DFT-LDA run on KSbS2 (space group R-3m) (remark: doubtful) finished: directionally averaged hole effective mass (harmonic mean) = 1.312 mₑ
PET-MAD-S 1.6 (machine-learned potential) run on Ag6STeI2 (space group C2) finished: V/N = 26 Å3/atom
AM05 run on orthorhombic TaNbO4 (space group Cmmm), under 8 GPa finished: density of electronic states g(E) within roughly 0.2 eV on either side of the Fermi level = 0.443 states/eV per atom
PET-MAD-S 1.6+D3(BJ) (machine-learned potential) run on half-Heusler TiPtGe (space group F-43m), -0.8% (001) biaxial strain finished: V/N = 17 Å3/atom